DFT results

With LAK on r²SCAN geometries, we obtain for Si-substituted β-Ga₂O₃ (C2/m, Si on Ga sites, Si/(Si+Ga) = 4.17 at.%, 1.6×10²¹ cm⁻³) (dopants: neutral and periodic, site neighbors: 4 O, lattice: undoped r2SCAN, site symmetry: m, SOC: off) (remark: the same calculation in HSE06 missed its lab check) a calculated change in the band gap on doping (between the host-like band edges) of -0.016 eV. With r²SCAN on r²SCAN+rVV10 geometries, we obtain for a C atom (in a molecule with no bond to the surface; bonded to 3 H and N; one of 2 alike) of intact adsorbed SiMe3(NMe2) on OH-terminated α-cristobalite SiO₂(101) bearing 4.9 single Si–OH groups per square nanometer (at a coverage of 0.61/nm²) a Bader charge of C (ground state) of 0.36 e, a Bader charge of C (with the core hole, counting its charge) of -0.78 e, an adsorbate's gain of Bader electrons with the core hole (which overstates the charge transfer) of 0.06 and a range of the initial-state C 1s shifts over the like atoms (highest less lowest) of 0.06 eV. Calculations on the D023 Al3Zr(114) / 7.7 O atoms per nm² / D023 Al3Zr(114) junction (aligned leads with parallel close-packed rows, layers given bottom to top) with DFT (r2SCAN) (remark: an idealized interface) yield a mean Bader charge of the interlayer's O atoms of -1.75 e, a shortest O-Al distance of 1.75 Å and a shortest O-Zr distance of 2.12 Å. With ωB97M-V//ωB97X-D3(BJ), we obtain for gaseous SiFCl3 (name: trichlorofluorosilane) a vertical ionization energy of 12.10 eV, an adiabatic ionization energy of 11.63 eV and an adiabatic electron affinity of 0.57 eV. Calculations on anatase-type TiO₂ containing 1 oxygen vacancy and 1 Ti-site Ba for every 8 formula units (lowest-energy config. found, stress σ = 0) with HSE06 on r²SCAN+rVV10 geometries (remark: the same calculation in r2SCAN+rVV10 missed its lab check; the rutile cell is partly reconstructed; the anatase cell is probably only metastable; the anatase cell is partly reconstructed; these methods wrongly put other TiO2 phases below rutile) yield an energy relative to the rutile phase of -108.9 meV per formula unit. With rev-vdW-DF2 on r²SCAN+rVV10 geometries, we obtain for the reaction Si-O + HF → Si-F + H-O of one molecule with one Si-O bond in MgSiO₃ (amorphous) (one typical bond, r(Si–O) = 1.61 Å, CN(attacked Si) = 4 O, CN(leaving O) = 2 Si + 1 Mg, θ at O = 126°, 130° relative to the bond) (remark: the same calculation in r2SCAN+rVV10 missed its lab check on reaction energies; a learned potential made the glass; other bonds change too; the search is unsure in glasses with a metal; the attacked bond doesn't fully break) a reaction energy (from the free gas and the empty glass, negative if favourable) of 0.15 eV. Calculations on gaseous MoO2 (name: molybdenum dioxide) with ωB97X-D3(BJ) yield a Hirshfeld charge on the Mo atom of 0.78 e, a Hirshfeld charge on each O atom of -0.39 e, a Hirshfeld spin population on the Mo atom of 1.86 and a Hirshfeld spin population on each O atom of 0.07. Calculations on substitutional W at the S site in a freestanding 2H-WS₂ monolayer under a compressive biaxial strain of 2% with r²SCAN+rVV10 (remark: the same atoms are lower as another defect; such values missed their lab check) yield a transition level above valence band (+1/0) of 0.76 eV, a transition level below conduction band (+1/0) of 1.35 eV, a transition level relative to the vacuum level (+1/0) of -5.11 eV, a transition level above valence band (0/-1) of 1.81 eV, a transition level below conduction band (0/-1) of 0.30 eV and a transition level relative to the vacuum level (0/-1) of -4.06 eV. Calculations on the 2nd TS of V-O scission in V₂O₅ wet etching (etchant HF, water solvent, cluster model VO(OH)₂-OVO(OH)₂) (3 further explicit waters, etchant at 1 mol/L, a path on which the metal first binds the new group; at this point: V-O breaks) with B3LYP-D4/C-PCM yield a V-O distance (bond to the leaving group) of 2.612 Å and a magnitude of the imaginary frequency of 67 cm-1. With harmonic transition-state theory on rev-vdW-DF2, we obtain for the reaction CH3CH(CH2)OH* → CH3C(CH2)OH* + H* on Ni(111) (remark: this method missed its lab check on barriers) a log10 of the forward rate constant in s⁻¹ (200 °C) of 11.0, a log10 of the forward rate constant in s⁻¹ (300 °C) of 11.4, a log10 of the forward rate constant in s⁻¹ (400 °C) of 11.6 and a log10 of the backward rate constant in s⁻¹ (300 °C, per site at unit coverages) of 6.3. With RPBE//rev-vdW-DF2, we obtain for Br atom transfer from adsorbed SiBrCl₃ to the Si-terminated NbSi₂(101̄2) surface, leaving SiCl₃* (remark: the reactant is unbound in this method, so this means little) an activation barrier from the adsorbed reactant of 0.63 eV. Calculations on a free-standing (111) film of 6 cation layers cut from monoclinic (P21/c) ZrO2 (bare) with r²SCAN+rVV10 (remark: not checked against measurements) yield a surface stress along the cell's 7.33 Å edge (positive if tensile) of 4.40 N/m, a surface stress perpendicular to the cell's 7.33 Å edge (positive if tensile) of 1.79 N/m and a magnitude of the shear surface stress along the cell's 7.33 Å edge of 1.36 N/m. Calculations on H⁻ production by DEA to gas-phase AlHBr₂ with AlBr₂ as the neutral fragment with CCSD(T)//ωB97X-D3(BJ) (remark: not checked against measurements) yield a thermochemical threshold energy at 0 K of 2.80 eV. With CCSD(T)//ωB97X-D3(BJ), we obtain for dissociative ionization of gaseous NbI₄ into NbI₃ + I⁺ + 2 e⁻ by electron impact (remark: not checked against measurements; includes a large, rough spin-orbit shift) a thermochemical threshold energy at 0 K of 13.04 eV. With LAK on r²SCAN geometries, we obtain for an O atom (bonded to 2 In and 1 Ga; 3.55 Å from the defect) at interstitial H (charge -1; as a hydroxyl; nearest metals Zn at 2.6 Å, In at 2.7 Å, In at 2.7 Å, Ga at 3.0 Å and Ga at 3.3 Å) in amorphous InGaZnO4 of low density (5.24 g/cm³) (remark: such values missed their lab check; a learned potential made the glass; metals trap two of the electrons, and in HSE06 such forms are almost never as stable as charge +1; includes a lasting rearrangement of the glass) a quadrupole coupling C_Q of ¹⁷O of 4.58 MHz. With CCSD(T)//ωB97X-D3(BJ), we obtain for gaseous GaH2(NH2) (name: amidodihydridogallium) (remark: not checked against measurements; the ion is at best metastable) an adiabatic electron affinity of -0.16 eV and an anion vertical detachment energy of 0.57 eV. Calculations on the reaction COOH* → COH* + O* on Ir(211) with rev-vdW-DF2 (remark: not checked against measurements) yield a reaction energy (each species adsorbed separately) of -0.14 eV. With DD-RSH-CAM, we obtain for a zinc-on-yttrium substitution in cubic Y₂O₃ (substitutional on Wyckoff letter d (multiplicity 24), surrounded by 6 oxygen atoms averaging 2.28 Å away) (remark: the carriers may be the host's own; a charge may not be stable; the host's gap may be too wide; this method missed its lab check) a transition level above valence band (-1/-3) of 6.46 eV and a transition level below conduction band (-1/-3) of 0.62 eV. With r²SCAN+rVV10, we obtain for polar orthorhombic (Pca21) Hf0.5Zr0.5O2 with Mg on 6.25% of the cation sites and compensating vacancies on 3.12% of the O sites ((111) film at 0% biaxial strain, one quasi-random Hf15Zr15Mg2O62 cell) an effective coordination number of Mg of 5.1, a mean bond length of Mg of 2.078 Å, an effective coordination number of Hf of 6.6, a mean bond length of Hf of 2.123 Å, an effective coordination number of Zr of 6.6 and a mean bond length of Zr of 2.141 Å. With HSE06 band edges on the r²SCAN+rVV10 line-up, we obtain for a shorted capacitor of tetragonal (P42/nmc) ZrO2 (100) between W(110) electrodes (8 cation planes thick, clamped to the polar phase's lattice, pseudocubic indices, fourfold axis in the plane along the polar phase's long axis, bcc W strained to fit the film, abrupt single-domain model) (remark: this method missed its lab check) an electron barrier (mean of both interfaces) of 1.33 eV and a hole barrier (mean of both interfaces) of 4.44 eV. With r²SCAN+rVV10, we obtain for a shorted capacitor of wurtzite ZnO (0001) between Au(111) electrodes (8 cation planes thick, fcc Au strained to fit the film, abrupt single-domain model, planes counted from the interface that the polarization points away from) (remark: not checked against measurements; an electrode reconstructed) a density of states at the Fermi level in cation plane 1 of 0.0082 per eV per cation, a density of states at the Fermi level in cation plane 2 of 0.00086 per eV per cation, a density of states at the Fermi level in cation plane 3 of 8.1e-05 per eV per cation, a density of states at the Fermi level in cation plane 4 of 1.1e-05 per eV per cation, a density of states at the Fermi level in cation plane 5 of 3.2e-05 per eV per cation and a density of states at the Fermi level in cation plane 6 of 0.00026 per eV per cation. Calculations on gaseous Pt(OAc)2 (name: bis(acetato)platinum) with binary-encounter-Bethe (BEB) theory on Hartree-Fock orbitals with an ωB97M-V threshold (remark: not checked against measurements; Hartree-Fock's electronic state may differ from DFT's) yield a peak total electron-impact ionization cross section of 18.8 Å² and an electron energy at the peak of the ionization cross section of 90 eV. Calculations on gaseous TeI (name: tellurium monoiodide) with ωB97X-D3(BJ) yield a Hirshfeld charge on the Te atom of 0.04 e, a Hirshfeld charge on the I atom of -0.04 e, a Hirshfeld spin population on the Te atom of 0.86 and a Hirshfeld spin population on the I atom of 0.14. Calculations on an oxygen-on-nitrogen substitution in h-BN (P6₃/mmc) (+1 charge state, lattice parameters fixed at experimental values) with DFT (r2SCAN) (remark: such values missed their lab check, which had only other elements) yield an initial-state B 1s binding-energy shift from the perfect crystal (mean over 3 atoms 1.5 Å from the defect's centre) of 2.49 eV, an initial-state B 1s binding-energy shift from the perfect crystal (mean over 3 atoms 2.9 Å from the defect's centre) of 1.17 eV and an initial-state B 1s binding-energy shift from the perfect crystal (mean over 2 atoms 3.3 Å from the defect's centre) of 0.58 eV.